First-principles data

Task: estimate the HSE06 hybrid DFT result for the neutral point defect Zn_{Sb} in hexagonal Sc6ZnSb2 (P-62m, No. 189) (27 atoms/cell).
Answer: density of states within about 0.4 eV of the Fermi level 0.840 states/eV per atom

Task: estimate the GGA-PBEsol result for Ag substituting for Mo (8-fold site) in Nb3WMo2Co7 (R3m) (1 in 8) (remark: doubtful: the average over energy may be far from the value at the Fermi level itself, and can even change the other way).
Answer: density of states within about 0.4 eV of the Fermi level 1.269 states/eV per atom

Task: estimate the r2SCAN meta-GGA result for orthorhombic YAuSi (Pnma, No. 62).
Answer: density of states within about 0.4 eV of the Fermi level 0.339 states/eV per atom

Task: estimate the HSE06 hybrid DFT result for a neutral Ir vacancy in Ba3Ir4In4 (I-42m) (33-atom cell).
Answer: density of states within about 0.4 eV of the Fermi level 0.531 states/eV per atom